| Formula | Space group | Functional | Remark | Excess enthalpy over a mechanical mixture of P6/mmm MgB2 and P6/mmm CdB2 [meV/atom] |
|---|---|---|---|---|
| orthorhombic ordered Mg0.5Cd0.5B2 | Pmmm | WC | doubtful: it includes the strain energy of another functional's geometry | -1.131 |
| hexagonal ordered Mg0.25Cd0.75B2 | P6/mmm | SevenNet-0 (machine-learned potential) | - | -5.342 |